compound, space group, case, functional, remark, result
Al3Sc (scandium trialuminide), Pm-3m, "unsupported (110) film with a thickness of 1.3 nm, made, 9 atomic layers, both faces Al-terminated, 300 K, current along [001]", RPBE on rescaled r2SCAN geometries, not checked against measurements, ballistic electrical conductance per unit width with a rigid -0.2 eV shift of the Fermi level 10.1 G₀/nm; ballistic electrical conductance per unit width with a rigid -0.1 eV shift of the Fermi level 10.9 G₀/nm; ballistic electrical conductance per unit width with a rigid +0.1 eV shift of the Fermi level 9.53 G₀/nm; ballistic electrical conductance per unit width with a rigid +0.2 eV shift of the Fermi level 9.04 G₀/nm
gaseous Nb(NMe2)3, -, name: tris(dimethylamido)niobium, ωB97X-D3(BJ), -, shortest central atom–ligand distance d(Nb–N) 1.982 Å; longest Nb–N distance from the central atom to a ligand 1.996 Å; θ_min(N–Nb–N) 110 deg; max. bond angle N-Nb-N 124 deg
gaseous ZrMeF2⁻, -, "singlet, anion of: difluoro(methyl)zirconium", B2GP-PLYP-D3(BJ)//ωB97X-D3(BJ), -, singlet–triplet electronic energy gap (ET − ES) 0.50 eV
nitrogen substituting for oxygen in amorphous indium zinc oxide with In:Zn = 1:3, -, "at an O site originally bonded to Zn at 2.02 Å, In at 2.11 Å, In at 2.11 Å, In at 2.45 Å, Fermi level at the conduction band minimum, against ½N2 and ½O2", DFT-HSE06, "a learned potential made the glass; not checked against measurements, and a related check on crystals missed; a single hole may be bound too weakly; one site in one model", defect formation energy E^f[X^q] for q = 0 4.58 eV
La substituting for Hf at the 180° domain wall on (110) in ferroelectric orthorhombic (Pca2_1) Hf0.5Zr0.5O2, -, "with the tetragonal pattern reversed and the polar layers in register, cations ordered in planes that alternate along c, charge -1, defect at (0, 0, 0) of the non-polar parent's cell, one defect per 74 Å² of wall", PBEsol on r2SCAN+rVV10 geometries, "not checked against measurements; uncorrected for its images' field, which can attract the wall", absolute domain-to-domain energy difference of the defect 0.001 eV
InGaZnO4 in the amorphous state, -, "O atom (bonded to 2 Ga and 2 Zn; 3.42 Å from the defect) at an O vacancy holding two H (charge +2; as one H on metal and a hydroxyl; the missing O was bonded to 2 Ga and 1 Zn; nearest metals Ga at 2.0 Å, Zn at 2.1 Å, Ga at 2.5 Å, Ga at 3.1 Å and In at 3.4 Å)", LAK on r2SCAN geometries, such values missed their lab check; a learned potential made the glass, oxygen-17 quadrupolar coupling C_Q 3.22 MHz
AlMe3 adsorbed on α-cristobalite SiO2(101) with 4.9 NH2 per nm², -, "coverage 0.61 per nm², intact", CCSD(T)-corrected RPA+rSE//r2SCAN+rVV10, "not checked against measurements; counts from the monomer, though the vapour can be largely dimers; the surface is metastable, as it has a lower form", adsorption energy (negative if bound) -1.45 eV
gaseous [MgBr2]2, -, name: magnesium dibromide dimer, ωB97M-V//ωB97X-D3(BJ), -, contribution of magnesium 3s atomic orbitals to the molecular orbital holding the excess electron in the rearranged anion 65 %; contribution of bromine 4p atomic orbitals to the molecular orbital holding the excess electron in the rearranged anion 15 %; excess-electron MO character beyond the occupied free-atom AO shells in the rearranged anion 17 %; r_rms of the excess-electron orbital (rearranged anion) 2.2 Å
parallel bilayer of HfS2 sliding from AbC AbC to AbC BcA stacking, -, "sites lettered from the bottom, anions in capitals", rev-vdW-DF2, not checked against measurements, lattice constant (fixed at the monolayer value) 3.617 Å
amorphous Al2O3 film on amorphous SiO2, -, O atom (bonded to 1 H at 0.98 Å and 2 Al at 1.80 to 1.81 Å; bonded to the added H; 0.5 Å into the amorphous SiO2 from the interface) at interstitial H (charge +1; 1.5 Å into the amorphous SiO2 from the interface) in a stack, PBEsol ΔSCF on HSE06 geometries, atoms' shifts narrowly missed their lab check; one small model of the interface; includes a wider rearrangement of the stack, "defect-induced shift in the O 1s binding energy of the same atom 1.74 eV; O 1s ΔBE, initial-state part (with defect minus without, same atom) 1.22 eV; O 1s ΔBE, final-state part (with defect minus without, same atom) 0.52 eV"
the reaction Rh(cyclo[CCHCHCHCH])* → Rh* + cyclo[CCHCHCHCH]* on Al/Rh-terminated RhAl(110), -, -, rev-vdW-DF2, this method puts whole depositions too far uphill, ΔE_rxn (species adsorbed separately) 0.59 eV
amorphous HfO2 with 6.7 OH per nm², -, "reaction Mo(C6H6)2 → Mo(C6H6)* + C6H6, 1.19 nm² cell", r2SCAN+rVV10, not checked against measurements; one patch of a glass that a learned potential made, energy of desorption of the volatile product 0.55 eV
amorphous Al2O3 with 7.2 OH per nm², -, "reaction WF6 → WF5* + F* at a full inhibitor layer of bis(dimethylamino)dimethylsilane (bound by SiMe2(NMe2)2 + H* → SiC4H12N* + C2H7N; 1.8 per nm²), less one molecule per cell,, 1.11 nm² cell, gas at 10 Pa", transition-state theory on HSE06-D3(BJ)//r2SCAN+rVV10, "not checked against measurements; from a constrained structure, not a true saddle; one patch of a glass that a learned potential made; other bonds change too; the slab has a lower form; the top may be a constrained point on the way into the layer; with estimated vibrations", "common logarithm of the forward reaction rate coefficient (per second, from the adsorbed state) at 400 °C 7.3"
BF/W(110), -, -, rev-vdW-DF2, -, Bader charge on the adsorbate (net) -0.54 e; work function change upon adsorption at one adsorbate per 1.14 nm² 0.27 eV; largest harmonic frequency of the adsorbed species 1184 1/cm
In4PtSr, Cmcm, "r2SCAN structure, axes a < c < b", HSE06 + Boltzmann transport with a constant relaxation time, the same calculation in r2SCAN missed its lab check on Hall coefficients for a constant mean free path; a component's sign depends on the scattering that is assumed, "weak-field ordinary Hall coefficient at 295 K with the magnetic field along the a axis 0.989 ×10⁻¹⁰ m³/C; ordinary Hall coefficient for B ∥ b and ωcτ ≪ 1 at 295 K (RH < 0 for electrons) 0.138 ×10⁻¹⁰ m³/C; low-field ordinary Hall coeff. (295 K, B ∥ c, n-type negative) 2.85 ×10⁻¹⁰ m³/C; ordinary ⟨RH⟩ (295 K, B → 0, orientation average) 1.33 ×10⁻¹⁰ m³/C"
"Cu2O(100) with a bridging OH density of 5.6 nm⁻², as a model of the native oxide on Cu", -, "reaction O-H* + Hf(OtBu)4 → O-Hf(OtBu)3* + tBuOH (Hf(OtBu)4 = tetrakis(tert-butoxo)hafnium), 1.43 nm² cell", rev-vdW-DF2//r2SCAN+rVV10, r2SCAN+rVV10 missed its lab check on barriers; crowded by its periodic images, ΔETS (vs. separated reactants) -0.57 eV
"EtSH adsorbed on hydroxylated monoclinic ZrO2(-111), with 4.5 bridging OH per nm²", -, "coverage 0.75 per nm², reacted: split into C2H5S (on Zr) and H (on O), 1 S-H bond opened", ωB97M-V//r2SCAN+rVV10, not checked against measurements; other products may be lower, adsorption energy of the reacted state relative to the gas-phase molecule (negative if exothermic) -1.32 eV
Ru(0001) slab with an ordered (2×2) overlayer of O adatoms in threefold hcp positions (¼ monolayer), -, "C atom (bonded to F and 2 C, and to Ru of the surface; one of 2 alike) of intact adsorbed hexafluorobutadiene, coverage 0.99 per nm²", r2SCAN ΔSCF on r2SCAN+rVV10 geometries, "not checked against measurements; at best metastable, as a reacted form is lower; a bond of the surface opens", "core-level C 1s binding-energy shift (relative to C bonded to 2 C and F in gaseous C4F6, after adding the adsorbate-free surface's work function) -2.92 eV; initial-state part of the C 1s shift (relative to C bonded to 2 C and F in gaseous C4F6, after adding the adsorbate-free surface's work function) 0.35 eV; final-state (screening) part of the C 1s shift (relative to C bonded to 2 C and F in gaseous C4F6, after adding the adsorbate-free surface's work function) -3.27 eV"
"S-covered Al(111) at a coverage of 7.3 S atoms/nm², starting from the clean surface", -, 0.83 nm² cell, r2SCAN+rVV10, "a rebuilt layer, which a real surface needn't reach; from a provisional projection", "mean ICOHP in the starting surface of the aluminum–aluminum back bonds that remain intact, surface Al subsequently bonded to 1 added S -1.90 eV; avg. ICOHP (Al–Al back bonds, intact), after modification, surface Al bound to 1 added S -1.87 eV"
amorphous In-Ga-Zn oxide (In:Ga:Zn = 4:1:1), -, "O atom (bonded to 2 In, 1 Ga and 1 Zn; 3.26 Å from the defect) at interstitial H (charge +1; as a hydroxyl; nearest metals In at 2.7 Å, Ga at 2.7 Å, In at 2.7 Å, In at 2.8 Å and In at 2.9 Å)", HSE06 on r2SCAN geometries, such values missed their lab check; a learned potential made the glass, oxygen-17 quadrupolar coupling C_Q 1.93 MHz
clean CoSi2(111) surface terminated by a Si-Co-Si trilayer, -, "etch step HBr(g) → Br (on 1 Co and 1 Si) + H (on 1 Co and 1 Si) (HBr breaking its H-Br bond), 1.10 nm² cell", transition-state theory on RPBE//r2SCAN+rVV10, not checked against measurements, log10 of the rate per empty site in s⁻¹ for gas-phase reactant at 1 Torr crossing the barrier at 250 °C 0.4; log10 of the rate per empty site in s⁻¹ for gas-phase reactant at 1 Torr crossing the barrier at 600 °C 1.6
zinc-blende GaSb, F-43m, interstitial W, DD-RSH-CAM, "an unsure finite-size correction; a lower state may be missing; spin-orbit coupling matters here, and is left out; less sure for a partly filled d or f shell; this method missed its lab check", trap level Et − Ev (0/1+) 0.53 eV; trap depth Ec − Et (0/1+) 0.48 eV
gas-phase dissociative ionization e⁻ + Co(CO)(NO)(SMe2) → Co(CO)(NO) + Me2S⁺ + 2 e⁻, -, -, PBE0-D3(BJ)//ωB97X-D3(BJ), not checked against measurements, thermodynamic threshold energy at 0 K 9.70 eV
CHCC adsorbed on the Al/Ni termination of NiAl(110), -, -, optB88-vdW//rev-vdW-DF2, the same calculation in rev-vdW-DF2 missed its lab check, energy of formation from CH4(g) and H2(g) 5.09 eV